A vacancy–titanium defect pair (V_Co–Ti_Co) in fluorite-type CoSi2 (in the lowest form on its migration path) was studied in GGA-PBEsol (remark: not checked against measurements), where its minimum principal component of the elastic dipole tensor (positive = expansive) equals 3.0 eV, its P2, elastic dipole tensor eigenvalue with P1 ≤ P2 ≤ P3 (positive for expansion) equals 5.0 eV and its elastic dipole tensor, max. principal value (> 0 for expansion) equals 5.7 eV.

A vacancy of Ge in zinc-blende SiGe in F-43m (an ordered alloy, in its lowest form at each charge) was studied in HSE (remark: the same atoms are lower as another defect; the spin is unsure; not checked against measurements), where its lowest principal elastic dipole moment at charge 0 (positive sign: defect expands the lattice) equals -20.3 eV, its middle principal value of the elastic dipole tensor Pij at q = 0 (positive = expands the crystal) equals -20.3 eV and its maximum eigenvalue of the elastic dipole tensor Pij for q = 0 (positive = expansive) equals -0.3 eV.

Within r²SCAN, a zirconium–oxygen divacancy (V_Zr–V_O) in HfZrO4 in Pc (an ordered alloy, in its lowest form at each charge) (remark: the supercell may bias an open shell's anisotropy; not checked against measurements) is found to have a lowest principal value of the defect elastic dipole, q = -3, Fermi energy at the valence-band maximum (expansion positive) of -0.1 eV, a P2 (principal elastic dipole components ordered P1 ≤ P2 ≤ P3, positive = expansive), q = -3, EF = E_VBM of 11.2 eV and a most positive principal value of the elastic dipole tensor for charge state -3, Fermi level pinned at the VBM (positive for an expansive defect) of 14.8 eV.

Within GGA-PBEsol, a chlorine interstitial defect in GaN (in the lowest form on its migration path) (remark: a rival form or path lies close; not checked against measurements) is found to have a lowest principal value of the defect elastic dipole, q = +1, Fermi energy at the valence-band maximum (expansion positive) of 14.4 eV, a P2 (principal elastic dipole components ordered P1 ≤ P2 ≤ P3, positive = expansive), q = +1, EF = E_VBM of 20.5 eV and a most positive principal value of the elastic dipole tensor for charge state +1, Fermi level pinned at the VBM (positive for an expansive defect) of 31.3 eV.

Within GGA-PBEsol, a hydrogen interstitial defect in sapphire (Al2O3) (in the lowest form on its migration path) (remark: not checked against measurements) is found to have a lowest principal value of the defect elastic dipole, q = +1, Fermi energy at the valence-band maximum (expansion positive) of -0.8 eV, a P2 (principal elastic dipole components ordered P1 ≤ P2 ≤ P3, positive = expansive), q = +1, EF = E_VBM of 3.3 eV and a most positive principal value of the elastic dipole tensor for charge state +1, Fermi level pinned at the VBM (positive for an expansive defect) of 10.3 eV.

Within GGA-PBEsol, a germanium-on-molybdenum substitution in alpha-MoSi2 in I4/mmm (remark: not checked against measurements) is found to have a minimum principal component of the elastic dipole tensor (positive = expansive) of 7.0 eV, a P2, elastic dipole tensor eigenvalue with P1 ≤ P2 ≤ P3 (positive for expansion) of 12.8 eV and an elastic dipole tensor, max. principal value (> 0 for expansion) of 12.8 eV.

A phosphorus interstitial defect in ferroelectric orthorhombic HfO2 (in the lowest form on its migration path) was studied in HSE (remark: a rival form or path lies close; not checked against measurements), where its lowest principal value of the defect elastic dipole, q = -1, Fermi energy at the valence-band maximum (expansion positive) equals 18.7 eV, its P2 (principal elastic dipole components ordered P1 ≤ P2 ≤ P3, positive = expansive), q = -1, EF = E_VBM equals 33.7 eV and its most positive principal value of the elastic dipole tensor for charge state -1, Fermi level pinned at the VBM (positive for an expansive defect) equals 39.1 eV.

Within DD-r2SCAN, a fluorine–fluorine defect pair (F_i–F_i) in InGaZnO4 in P2/m (with its cations ordered, in its lowest form at each charge) (remark: not checked against measurements) is found to have a lowest principal elastic dipole moment at charge 0 (positive sign: defect expands the lattice) of 14.8 eV, a middle principal value of the elastic dipole tensor Pij at q = 0 (positive = expands the crystal) of 21.2 eV and a maximum eigenvalue of the elastic dipole tensor Pij for q = 0 (positive = expansive) of 29.9 eV.